PtAl2 (#225), CaF2-type, under uniaxial tensile stress along [111] | r2SCAN meta-GGA (remark: past the first instability in r2SCAN) | volume change (at 17.5% tensile strain) 4.0 % | volume change (at 20% tensile strain) 4.5 % | volume change (at 22.5% tensile strain) 5.2 % | volume change (at 25% tensile strain) 6.2 % | volume change (at 27.5% tensile strain) 7.4 % | volume change (at 30% tensile strain) 8.8 %
Ga2O3 (#12), β-Ga2O3 structure, b < c < a, β = 104°, (100)[001] shear, other stress components relaxed | r2SCAN meta-GGA | volume change (at 21% shear strain) -0.5 % | volume change (at 21.9% shear strain) -0.3 % | volume change (at 22.3% shear strain) -0.1 %
GaAs (#216), under [110] uniaxial compressive stress | r2SCAN meta-GGA (remark: past the first instability in r2SCAN) | volume change (at 16% compressive strain) -9.5 % | volume change (at 16.6% compressive strain) -9.7 % | volume change (at 18% compressive strain) -9.8 %
MoSi2 (#139), C11b-type structure, uniaxially strained normal to (001), without Poisson contraction | r2SCAN meta-GGA (remark: past the first instability in r2SCAN) | volume change (at 12% tensile strain) 12.0 % | volume change (at 15% tensile strain) 15.0 % | volume change (at 18% tensile strain) 18.0 % | volume change (at 21% tensile strain) 21.0 %